DFT results

## Ag2GaBSe4 (I-4)
r2SCAN results
E_f: -0.33 eV atom⁻¹

## K2TeO4 (I4/mmm), no spin
r2SCAN results
E_f: -1.54 eV atom⁻¹

## cubic PbTb₄Te₃ (Pm-3m)
r²SCAN+rVV10 results
E_f: -1.43 eV atom⁻¹

## cubic Cu₂₈La₃O₄₈Y (Fm-3)
r²SCAN+U results
E_f: -0.98 eV atom⁻¹